First-principles data

1. Ba2Li2KH5Cl2 (I4/mmm): DFT (r2SCAN) volume 18.3 Å³/atom
2. Ba2Ti13O22 (Cc): r2SCAN+U formation energy -3.22 eV/atom
3. Cu2ZnSiSe2S2 (P-4c2), (100) surface, slab: large: the study of adsorption in HSE06+D4 (starting from r2SCAN's structures) adsorption energy of CO by HSE06+D4 -0.94 eV
4. NbHfSrBaO6 (F-43m): DFT (r2SCAN) volume 13.9 Å³/atom
5. MnFeCoSb (P21/m): DFT (r2SCAN) magnetic moment 2.08 μB/atom
6. Re2La2O (Fd-3m): DFT (r2SCAN) formation energy -1.05 eV/atom
7. Mg23Nd6 (Fm-3m): DFT (r2SCAN) (remark: 4f moments left out) magnetic moment 0.00 μB/atom
8. AlZnAsS (R3m), (11-20) slab, slab: large: the study of adsorption in HSE06+D4 (starting from r2SCAN's structures) adsorption energy of CO by HSE06+D4 -0.65 eV
9. Pd35Hf7Te12 (Cmmm): DFT (r2SCAN) volume 19.8 Å³/atom
10. Mg7PbAg16Ge8Se32 (P1): HSEsol computed band gap 1.57 eV
11. Be3Ge2SiAs6 (Fdd2): r2SCAN+rVV10 magnetic moment 0.00 μB/atom
12. NdB3N4 (P-62c): DFT (r2SCAN) volume 9.0 Å³/atom